DFT results

DFT-r2SCAN run on MnSc2O4 in #74 finished: largest atomic moment = 4.17 μB, magnetisation = 0.00 T, lead of parallel spins over the best other order = -23 meV per magnetic atom
DFT-r2SCAN run on Mn11Pb8 in #62 finished: largest atomic moment = 4.20 μB, magnetisation = 1.26 T, size of the spin polarisation at Fermi level = 25 %, lead of parallel spins over the best other order = 20 meV per magnetic atom
DFT-r2SCAN run on Ti6SnBi in #38 finished: largest atomic moment = 1.14 μB, magnetisation = 0.00 T, size of the spin polarisation at Fermi level = 0.00 %, lead of parallel spins over the best other order = -38 meV per magnetic atom
DFT-r2SCAN run on Ba2ScIrO6 in #225 finished: largest atomic moment = 0.82 μB, magnetisation = 0.17 T, size of the spin polarisation at Fermi level = 100 %, lead of parallel spins over the best other order = 39 meV per magnetic atom
DFT-r2SCAN run on LaMn6Ge6 in #65 finished: largest atomic moment = 3.54 μB, magnetisation = 0.00 T, size of the spin polarisation at Fermi level = 0.00 %, lead of parallel spins over the best other order = -20 meV per magnetic atom
DFT-r2SCAN run on Lu8CrGe3O20 in #1 (remark: the magnetic order is undecided) finished: largest atomic moment = 1.48 μB, magnetisation = 0.05 T, lead of parallel spins over the best other order = 0.0 meV per magnetic atom
DFT-r2SCAN run on Mn4Fe3Al in #69 finished: largest atomic moment = 3.49 μB, magnetisation = 0.53 T, size of the spin polarisation at Fermi level = 9 %
r2SCAN+rVV10 run on Sc6In2N in #225 (remark: the magnetic order is undecided) finished: largest atomic moment = 0.16 μB, magnetisation = 0.14 T, size of the spin polarisation at Fermi level = 33 %, lead of parallel spins over the best other order = 3 meV per magnetic atom
DFT-r2SCAN run on ZrTi3Ge2 in #107 finished: largest atomic moment = 0.72 μB, magnetisation = 0.00 T, size of the spin polarisation at Fermi level = 0.00 %, lead of parallel spins over the best other order = -9 meV per magnetic atom
DFT-r2SCAN run on InRuO4 in #14 finished: largest atomic moment = 1.43 μB, magnetisation = 0.00 T, lead of parallel spins over the best other order = -129 meV per magnetic atom
r2SCAN+rVV10 run on RbCrSe2 in #160 (remark: the magnetic order is undecided) finished: largest atomic moment = 2.99 μB, magnetisation = 0.36 T, lead of parallel spins over the best other order = 0.0 meV per magnetic atom
DFT-r2SCAN run on Ni5Pd2 in #72 finished: largest atomic moment = 0.90 μB, magnetisation = 0.62 T, size of the spin polarisation at Fermi level = 75 %, lead of parallel spins over the best other order = 51 meV per magnetic atom
DFT-r2SCAN run on Fe13Ga3 in #38 finished: largest atomic moment = 2.79 μB, magnetisation = 2.03 T, size of the spin polarisation at Fermi level = 43 %, lead of parallel spins over the best other order = 116 meV per magnetic atom
r2SCAN+U run on Li4Fe3Cr3Sb2O16 in #8 (remark: the magnetic order is undecided) finished: largest atomic moment = 3.94 μB, magnetisation = 0.32 T, lead of parallel spins over the best other order = -37 meV per magnetic atom
DFT-r2SCAN run on Tm5MgIn3 in #193 (remark: 4f moments left out; the magnetic order is undecided) finished: largest atomic moment = 0.12 μB, magnetisation = 0.04 T, size of the spin polarisation at Fermi level = 10 %
r2SCAN+U+rVV10 run on LiNi2O4 in #74 finished: largest atomic moment = 0.95 μB, magnetisation = 0.18 T, lead of parallel spins over the best other order = 3 meV per magnetic atom